First-principles data

tetragonal Ba2HfO6Ru (space group P4/mmm, no. 123), (001)-plane biaxial strain: -0.8% by LDA (remark: not the ground state) => net magnetic moment 0.01 μB/atom
monoclinic Bi2FeO6Ru (space group C2/m, no. 12), 3 GPa by r2SCAN+rVV10 => net magnetic moment 0.60 μB/atom
trigonal Cu5FeSe6 (space group P3m1, no. 156), biaxially strained by +3% in the (0001) plane, cell otherwise fixed by GGA-PBEsol => net magnetic moment 0.23 μB/atom
hexagonal Co6GeSiTa (space group P-6, no. 174), ferromagnetic by GGA-PBEsol => net magnetic moment 0.31 μB/atom
tetragonal FMnSbSr (space group P4/nmm, no. 129), under uniaxial strain of +1.5% in the [001] direction by GGA-PBEsol => net magnetic moment 0.00 μB/atom
orthorhombic Ag2AlCo2GaO6 (space group Pmm2, no. 25) by RPBE (remark: not the ground state) => net magnetic moment 0.51 μB/atom
Fe3Au3O8 (space group R32) by GGA-PBE => net magnetic moment 0.60 μB/atom
Fe6CuSn4 (space group R-3m), at 10 GPa by GGA-PBEsol => net magnetic moment 1.08 μB/atom
perovskite yttrium orthochromite by AM05 (remark: not the ground state) => net magnetic moment 0.60 μB/atom
Na2Li3MnO4 (space group Aea2) by r²SCAN => net magnetic moment 0.40 μB/atom
hexagonal Pt6Si6Ti (space group P6/mmm, no. 191), 10 GPa by GGA-PBEsol => net magnetic moment 0.00 μB/atom
hcp nickel (space group P6_3/mmc, no. 194), spins antiparallel between neighbouring (0001) planes by revTPSS => net magnetic moment 0.00 μB/atom; vs expt.: Ni (fcc, Fm-3m): saturation moment per atom 0.6 μB